When the (11-20) surface of CoPt2Ni3 [P3m1] (7.9 Å film) is calculated with DFT-HSE06 (remark: doubtful: it includes the strain energy of another functional's geometry), the surface energy is 1.87 J/m².
When the (1 0 0) surface plane of MgSeO₃ [Pnma, no. 62] (8.8 Å thick) is calculated with DFT-HSE06, the electron affinity is 2.67 eV.
We ran SevenNet-l3i5 (machine-learned potential) on LaPt₂Si₂ [Fmmm, no. 69] and found that its volume is 18.6 Å³ per atom.
When the (0 1 0) surface plane of InAl₂AsSb₂ [Imm2, no. 44] (19.4 Å thick) is calculated with HISS, the computed band gap is 1.45 eV.
We ran DFT-r2SCAN on Sn substituting for Al in Sc3RhAl3Si2 [P-62m] (1 in 9) and found that its substitution energy is 1.11 eV.
When Pt₄Ni₄Ga [I4/mmm, no. 139] is calculated with DFT-r2SCAN (remark: doubtful), the volume is 13.1 Å³ per atom.
We ran HSE06@PBE on Mg₃BeTe₄ [P4̄3m, no. 215] and found that its computed band gap is 3.18 eV.
We ran rev-vdW-DF2 on the Cd_Sn defect in ilmenite-type CaSnO₃ (sublattice concentration 1/6) and found that its net spin moment of the cell is 2 μB and its largest spin moment on one atom is 0.270 μB.
We ran DFT-HSE06 on the (0 0 1) surface plane of PtGeSb [P2₁/c, no. 14] (5.8 Å thick) (remark: doubtful: it includes the strain energy of another functional's geometry) and found that its surface energy is 0.75 J/m².
When a freestanding sheet of CoS₂O₆F₂ [P3̄, no. 147] (1 layer thick) is calculated with SOGGA, the net magnetic moment is 0.27 μB per atom.
When the (1 1 0) surface plane of Hf₃MnIr₂ [P4/mmm, no. 123] (4.6 Å thick) is calculated with DFT-PBEsol, the largest spin moment on one atom is 2.171 μB.
We ran DFT-HSE06 on Nb₆Mo₅Ge [Immm, no. 71] and found that its density of states within about 0.4 eV of the Fermi level is 0.475 states/eV per atom.
When Ag substituting for Sr in Sr3ScRhO6 [R-3c] (1 in 12) is calculated with DFT-r2SCAN, the lattice constant a is 9.683 Å, the lattice constant c is 11.00 Å, the mean distance from the doped site to its 8 nearest neighbours is 2.686 Å and the change in volume per atom is -0.153 %.
We ran DFT (LDA) on the (110) surface of CsZnInP2 [C2/m] (11.9 Å film) and found that its electron affinity is 2.70 eV.
We ran DFT-PBEsol on V substituting for Ti in Ti2Pt9In [P4/mmm] (1 in 4) and found that its substitution energy is 1.90 eV.
When the Cd_Ga defect in perovskite YGaO₃ [Pnma, no. 62] (sublattice concentration 1/8) is calculated with r2SCAN+rVV10, the substitution energy is 4.65 eV.
We ran DFT-PBEsol on a neutral Si-on-Ge antisite (site 1 of 3) in Ge5Si3 [P-4m2] (32-atom cell, Ge-rich) and found that its formation energy is -0.05 eV.
When MoNi₅ [F4̄3m, no. 216] is calculated with DFT-PBEsol, the Poisson's ratio (Hill average) is 0.296.
We ran r2SCAN+rVV10 on the H_O defect in alpha-Ga₂O₃ [R3̄c, no. 167] (sublattice concentration 1/24) and found that its substitution energy is 6.18 eV.
We ran DFT-r2SCAN on the (1 1 0) surface plane of Hf₂MnRh [Fm3̄m, no. 225] (11.2 Å thick) and found that its work function is 4.17 eV.
We ran DFT-r2SCAN on SnSiGe2 [Imm2] and found that its lattice constant a is 4.103 Å, its lattice constant b is 13.59 Å, its lattice constant c is 7.133 Å, its density is 4.877 g/cm³, its mean distance to the nearest neighbour is 2.469 Å and its shortest distance between two atoms other than H is 2.388 Å.
When a neutral Ti vacancy in TiTaNb2C3 [R3m] (28-atom cell) is calculated with MGGAC, the density of states within about 0.4 eV of the Fermi level is 0.336 states/eV per atom.
When the neutral Cᵢ defect in MgNi [P6₃/mmc, no. 194] (36-atom supercell) is calculated with DFT-HSE06, the density of states within about 0.4 eV of the Fermi level is 0.394 states/eV per atom.
We ran DFT-HSE06 on the Sb_Ni defect (site 2 of 2) in CaNi₄O₈ [R3̄m, no. 166] (sublattice concentration 1/8) and found that its substitution energy is -2.39 eV.
We ran DFT-r2SCAN on Na₂Cd₂PSb [Cm, no. 8] and found that its reflectance at 589 nm is 37.40 %, its refractive index at 589 nm is 3.741, its extinction coefficient at 589 nm is 1.194, its refractive index at 193 nm is 0.887 and its extinction coefficient at 193 nm is 2.109.
When the (110) surface of Sr2OTe [Cmcm] (12.2 Å film) is calculated with DFT-r2SCAN, the electron affinity is 2.31 eV.
When Ba3In2As4 [C2/m] is calculated with DFT-r2SCAN, the computed band gap is 0.29 eV.
When a neutral Sb-on-Ti antisite in TiSbTe [C2/m] (30-atom cell) is calculated with DFT-HSE06, the density of states within about 0.4 eV of the Fermi level is 0.270 states/eV per atom.
When the neutral Hᵢ defect in CeO [Fm3̄m, no. 225] (supercell of 32 atoms, under cerium-rich conditions) is calculated with r2SCAN+D3(BJ)+SOC (remark: doubtful: it includes the strain energy of another functional's geometry), the formation energy is 0.36 eV.
When the neutral Cuᵢ defect in In₇P₃As₄ [Imm2, no. 44] (28 atoms per supercell, pure elements as reference) is calculated with DFT-PBEsol (remark: doubtful), the formation energy is 1.38 eV.
We ran DFT (LDA) on Sn₂GeSi [P6₃mc, no. 186] and found that its density of states within about 0.4 eV of the Fermi level is 0.227 states/eV per atom.
When RhCu [I4₁/amd, no. 141] is calculated with mBEEF (remark: doubtful: it includes the strain energy of another functional's geometry), the formation energy is 0.07 eV per atom.